Crystal, Case, Method, Remark, Result
bilayer of GaSe-type GaInTe2 (Te-Ga-In-Te from the bottom) midway between AbbA BccB and AbbA CaaC stacking, "stacking sequence read from the bottom up, capital letters denote anions", rev-vdW-DF2, not checked against measurements, electrostatic potential step (vacuum above minus below) -165.5 mV
a parallel bilayer of GaSe-type InS on ZrSe2 in AbC CaaC stacking, "sites lettered from the bottom, anions in capitals, strained to a common lattice", rev-vdW-DF2, not checked against measurements, electrostatic potential step (vacuum above minus below) 75.5 mV
a bilayer of GaSe-type Ga2SSe (S-Ga-Ga-Se from the bottom) on SnS2 in AbC BaaB stacking, "sites lettered from the bottom, anions in capitals, strained to a common lattice", HSE06-D3(BJ) on r²SCAN+rVV10 geometries, not checked against measurements, electrostatic potential step (vacuum above minus below) 210.7 mV
a bilayer of SnSSe (S-Sn-Se from the bottom) on SnS2 midway between AbC AbC and AbC BcA stacking, "sites lettered from the bottom, anions in capitals, strained to a common lattice", rev-vdW-DF2, not checked against measurements, electrostatic potential step (vacuum above minus below) 328.0 mV
bilayer of HfSSe (Se-Hf-S from the bottom) on HfS2 in AbC AcB stacking, "anion positions in capital letters, lowest plane first, strained to remove the lattice mismatch", HSE06-D3(BJ) on r²SCAN+rVV10 geometries, not checked against measurements, electrostatic potential step (vacuum above minus below) 57.7 mV
HfSSe (Se-Hf-S from the top) on ZrS2 halfway between AbC AcB and AbC BaC stacking, "anion positions in capital letters, lowest plane first, strained to remove the lattice mismatch", optB86b-vdW, not checked against measurements, electrostatic potential step (vacuum above minus below) 22.7 mV
bilayer of GaSe-type GaInS2 (S-Ga-In-S from the bottom) on SnSe2 in AbC AccA stacking, "anion positions in capital letters, lowest plane first, strained to remove the lattice mismatch", rev-vdW-DF2, not checked against measurements, electrostatic potential step (vacuum above minus below) -243.6 mV; interlayer shear mode of rigid layers 13.8 cm-1; interlayer breathing mode of rigid layers 27.5 cm-1
bilayer of GaSe-type GaInSe2 (Se-In-Ga-Se from the bottom) on SnSe2 midway between AbC AccA and AbC BaaB stacking, "anion positions in capital letters, lowest plane first, strained to remove the lattice mismatch", rev-vdW-DF2, not checked against measurements, electrostatic potential step (vacuum above minus below) 281.5 mV
SnSSe (Se-Sn-S from the top) on ZrSe2 halfway between AbC AbC and AbC BcA stacking, "anion positions in capital letters, lowest plane first, strained to remove the lattice mismatch", HSE06-D3(BJ) on r²SCAN+rVV10 geometries, not checked against measurements, electrostatic potential step (vacuum above minus below) 289.5 mV
"monolayer ZrSSe on monolayer SnS2, S-Zr-Se from the bottom, in AbC CbA stacking", "anion positions in capital letters, lowest plane first, strained to remove the lattice mismatch", rev-vdW-DF2, not checked against measurements, electrostatic potential step (vacuum above minus below) -108.6 mV
GaSe-supported ZrSSe layer (S-Zr-Se bottom to top) in AbbA CaB registry, "anion positions in capital letters, lowest plane first, strained to remove the lattice mismatch", optB86b-vdW, not checked against measurements, electrostatic potential step (vacuum above minus below) -40.1 mV; interlayer shear mode of rigid layers 11.7 cm-1; interlayer breathing mode of rigid layers 28.9 cm-1
bilayer of α-In2Se3-type Al2Te3 (fourfold side down) in AbBcA AcCbA stacking, "stacking sequence read from the bottom up, capital letters denote anions", optB86b-vdW, "not checked against measurements; rough, as the gap is nearly or fully closed", electrostatic potential step (vacuum above minus below) -2096.7 mV
3-layer stack of α-In2Se3 (fourfold side down) in AbBcA CaAbC BcCaB stacking, "stacking sequence read from the bottom up, capital letters denote anions", rev-vdW-DF2, "not checked against measurements; rough, as the gap is nearly or fully closed", electrostatic potential step (vacuum above minus below) -2312.2 mV; out-of-plane 2D polarization (positive upward) -20.473 pC/m
bilayer of GaSe-type Ga2SSe (S-Ga-Ga-Se from the bottom) on HfS2 in AbC BccB stacking, "anion positions in capital letters, lowest plane first, strained to remove the lattice mismatch", rev-vdW-DF2, not checked against measurements, electrostatic potential step (vacuum above minus below) 255.1 mV; interlayer shear mode of rigid layers 12.0 cm-1; interlayer breathing mode of rigid layers 29.1 cm-1
bilayer of ZrSSe (Se-Zr-S from the bottom) on HfSe2 in AbC CaB stacking, "anion positions in capital letters, lowest plane first, strained to remove the lattice mismatch", HSE06-D3(BJ) on r²SCAN+rVV10 geometries, not checked against measurements, electrostatic potential step (vacuum above minus below) 47.4 mV
AP-stacked CdI2-type CaBr2 bilayer in the AbC AcB registry, "stacking sequence read from the bottom up, capital letters denote anions", optB86b-vdW, not checked against measurements, electrostatic potential step (vacuum above minus below) -34.2 mV; interlayer shear mode of rigid layers 15.3 cm-1; interlayer breathing mode of rigid layers 29.5 cm-1; mean electrostatic potential at the upper layer's atoms minus the lower's -32.9 mV
bilayer of GaSe-type In2SSe (S-In-In-Se from the bottom) on InSe in AbbA BaaB stacking, "anion positions in capital letters, lowest plane first, strained to remove the lattice mismatch", rev-vdW-DF2, not checked against measurements, electrostatic potential step (vacuum above minus below) 143.6 mV; interlayer shear mode of rigid layers 12.5 cm-1; interlayer breathing mode of rigid layers 24.8 cm-1
4L GaS (AbbA/BccB/CbbC/BaaB), "stacking sequence read from the bottom up, capital letters denote anions", HSE06-D3(BJ) on r²SCAN+rVV10 geometries, not checked against measurements, electrostatic potential step (vacuum above minus below) -13.7 mV; out-of-plane 2D polarization (positive upward) -0.121 pC/m
a parallel bilayer of H-WTe2 on SnS2 in AbC CaC stacking, "sites lettered from the bottom, anions in capitals, strained to a common lattice", HSE06-D3(BJ) on r²SCAN+rVV10 geometries, not checked against measurements; rough at this method's coarser settings, electrostatic potential step (vacuum above minus below) -15.6 mV
"AbbA BccB In2SSe homobilayer of GaSe-type layers, sequence S-In-In-Se / Se-In-In-S from the bottom up", "stacking sequence read from the bottom up, capital letters denote anions", rev-vdW-DF2, not checked against measurements, electrostatic potential step (vacuum above minus below) -15.9 mV; interlayer shear mode of rigid layers 13.3 cm-1; interlayer breathing mode of rigid layers 24.6 cm-1; mean electrostatic potential at the upper layer's atoms minus the lower's -15.2 mV
bilayer of GaSe-type In2SeTe (Se-In-In-Te from the bottom) in AbbA CbbC stacking, "stacking sequence read from the bottom up, capital letters denote anions", rev-vdW-DF2, not checked against measurements, electrostatic potential step (vacuum above minus below) 493.3 mV; interlayer shear mode of rigid layers 14.2 cm-1; interlayer breathing mode of rigid layers 20.7 cm-1
an antiparallel bilayer of MgBr2 on ZrSe2 in AbC AcB stacking, "sites lettered from the bottom, anions in capitals, strained to a common lattice", rev-vdW-DF2, not checked against measurements, electrostatic potential step (vacuum above minus below) 148.5 mV; interlayer shear mode of rigid layers 15.4 cm-1; interlayer breathing mode of rigid layers 31.6 cm-1
bilayer of WSiGeN4 (N-Ge-N-W-N-Si-N from the bottom) on MoSi2N4 in AbBcBbA CaAbAaC stacking, "anion positions in capital letters, lowest plane first, strained to remove the lattice mismatch", HSE06-D3(BJ) on r²SCAN+rVV10 geometries, not checked against measurements, electrostatic potential step (vacuum above minus below) 476.4 mV
bilayer of ZrSSe (Se-Zr-S from the bottom) on ZrSe2 in AbC CaB stacking, "anion positions in capital letters, lowest plane first, strained to remove the lattice mismatch", rev-vdW-DF2, not checked against measurements, electrostatic potential step (vacuum above minus below) 70.2 mV